compound, space group, system, method, magnetic moment per atom [μB/atom]
SnVS4, "P-3m1, trigonal", -, LDA, 0.17
Ba3SrNi2O6, Cc, -, r²SCAN, 0.00
NaV2O5, Pmmn, at 12 GPa, GGA-PBEsol, 0.00
Fe4MnO8, C2/m, -, PBE+U, 0.23
CoFeF4, "Cmmm, orthorhombic", under uniaxial strain of -2.4% in the [010] direction, HSE, 0.17
CuMg4O5, "I4/m, tetragonal", -, GGA-PBE, 0.10
MoWCr2N4, "Pmm2, orthorhombic", -, r²SCAN, 0.46
NiCuCoRh, "Pmm2, orthorhombic", "Pmm2-ordered, unlike-pair fraction 50%", GGA-PBEsol, 0.82